{"compound": "GeHg2Li4Mg", "space_group": "R3m", "method": "DFT-PBEsol", "bulk modulus B_0 [GPa]": 42}
{"compound": "MgCd3S2Se2", "space_group": "Cm", "method": "DFT-PBEsol", "bulk modulus B_0 [GPa]": 56}